Calculated properties

crystal  space group  functional  result
Ca₂YbCu₂O₄Br₂  I4/mmm  r2SCAN+rVV10  absolute value of the spin moment μS at the Yb site (SOC included) 0.49 μ_B; absolute value of the spin moment μS at the Cu site (SOC included) 0.18 μ_B
Na₃NiOs₂O₉  P3̄m1  r2SCAN+U  absolute value of the spin moment μS at the Ni site (SOC included) 1.73 μ_B; absolute value of the spin moment μS at the Os site (SOC included) 0.22 μ_B
Yb₃Pd₄Ge₄  Immm  r2SCAN  absolute value of the spin moment μS at the Yb site (SOC included) 0.14 μ_B; net spin moment with SOC 0.27 μB per formula unit
CoTa₄S₈  P6₃/mmc  r2SCAN  absolute value of the spin moment μS at the Co site (SOC included) 2.03 μ_B
RhVTe4  Cm  r2SCAN+rVV10  absolute value of the spin moment μS at the V site (SOC included) 1.43 μ_B
Mg₂CoSn₂  C2/c  r2SCAN  absolute value of the spin moment μS at the Co site (SOC included) 1.00 μ_B
Hf5Fe4Ru  P4/mmm  r2SCAN  absolute value of the spin moment μS at the Fe site (SOC included) 0.98 μ_B
Hf₂MnFe  Fm3̄m  r2SCAN  absolute value of the spin moment μS at the Hf site (SOC included) 0.46 μ_B; absolute value of the spin moment μS at the Mn site (SOC included) 3.35 μ_B; absolute value of the spin moment μS at the Fe site (SOC included) 2.23 μ_B; net spin moment with SOC 3.72 μB per formula unit
Zr2MnCoIr2Al2  P-4m2  r2SCAN  absolute value of the spin moment μS at the Mn site (SOC included) 3.79 μ_B; absolute value of the spin moment μS at the Co site (SOC included) 1.67 μ_B; net spin moment with SOC 2.16 μB per formula unit
Li₃Rh₂PuS₆  C2/m  r2SCAN  absolute value of the spin moment μS at the Pu site (SOC included) 4.33 μ_B
BaCo2SbF8  P-1  r2SCAN+U  absolute value of the spin moment μS at the Co site (SOC included) 2.24 μ_B; net spin moment with SOC 5.00 μB per formula unit
SrEuHf₂O₆  Cmmm  r2SCAN  absolute value of the spin moment μS at the Eu site (SOC included) 6.76 μ_B
LaCo₂CmO₆  Pmc2₁  r2SCAN+U  abs(ms) on Cm (SOC) 6.22 μ_B
Yb₂AmTaO₆  P2₁/c  r2SCAN  absolute value of the spin moment μS at the Yb site (SOC included) 0.21 μ_B; absolute value of the spin moment μS at the Am site (SOC included) 5.53 μ_B; net spin moment with SOC 6.02 μB per formula unit
Ce₂TaS₆  P2₁/c  r2SCAN  absolute value of the spin moment μS at the Ce site (SOC included) 0.56 μ_B; net spin moment with SOC 0.97 μB per formula unit
Cs₄PaU₃S₁₂  Im3̄m  r2SCAN+rVV10  absolute value of the spin moment μS at the U site (SOC included) 1.10 μ_B
CaU2O6  Immm  r2SCAN+U  absolute value of the spin moment μS at the U site (SOC included) 0.82 μ_B
TaFeRuIr  Pmmm  r2SCAN  absolute value of the spin moment μS at the Fe site (SOC included) 2.97 μ_B
Rb₂Na₂CmO₄  C2/m  r2SCAN  abs(ms) on Cm (SOC) 5.36 μ_B
Eu2MgIrO6  P21/c  r2SCAN  absolute value of the spin moment μS at the Eu site (SOC included) 6.16 μ_B; absolute value of the spin moment μS at the Ir site (SOC included) 0.59 μ_B; net spin moment with SOC 11.15 μB per formula unit
SrRhPdSb₂  P4/nmm  r2SCAN  absolute value of the spin moment μS at the Rh site (SOC included) 0.37 μ_B
TiTa₃Fe₈  R3m  r2SCAN  absolute value of the spin moment μS at the Ti site (SOC included) 0.84 μ_B; absolute value of the spin moment μS at the Fe site (SOC included) 2.37 μ_B; net spin moment with SOC 15.43 μB per formula unit
Na₄Cr₃USe₈  R3̄m  r2SCAN  absolute value of the spin moment μS at the Cr site (SOC included) 3.21 μ_B; absolute value of the spin moment μS at the U site (SOC included) 2.00 μ_B; net spin moment with SOC 11.89 μB per formula unit
Sr₂NpZrS₆  P2₁/c  r2SCAN+rVV10  absolute value of the spin moment μS at the Np site (SOC included) 2.74 μ_B
Rb₂InPuCl₆  P2₁/c  r2SCAN+U  absolute value of the spin moment μS at the Pu site (SOC included) 4.55 μ_B; net spin moment with SOC 4.85 μB per formula unit
Ba₃LaIr₂O₉  C2/c  r2SCAN  absolute value of the spin moment μS at the Ir site (SOC included) 0.16 μ_B; net spin moment with SOC 0.86 μB per formula unit
RaCuFeF₇  C2  r2SCAN+U  absolute value of the spin moment μS at the Cu site (SOC included) 0.74 μ_B; absolute value of the spin moment μS at the Fe site (SOC included) 4.02 μ_B
Cs₂Np₂VSe₆  C2/m  r2SCAN+rVV10  absolute value of the spin moment μS at the Np site (SOC included) 3.02 μ_B; absolute value of the spin moment μS at the V site (SOC included) 2.35 μ_B; net spin moment with SOC 8.75 μB per formula unit
CsNaFe₂I₈  P3̄  r2SCAN+U+rVV10  absolute value of the spin moment μS at the Fe site (SOC included) 3.81 μ_B
CrPt₂  I4/mmm  r2SCAN  absolute value of the spin moment μS at the Cr site (SOC included) 2.81 μ_B
Gd₂GaSbO₇  Imma  r2SCAN  absolute value of the spin moment μS at the Gd site (SOC included) 6.80 μ_B
TlNpBr₆  R3̄  r2SCAN+rVV10  absolute value of the spin moment μS at the Np site (SOC included) 2.29 μ_B; net spin moment with SOC 1.91 μB per formula unit